| Compound | Functional | Optical dielectric constant | measured |
|---|---|---|---|
| Ga5O12Y3 garnet | DFT-PBE | 4.18 | electronic permittivity 3.72 (garnet) |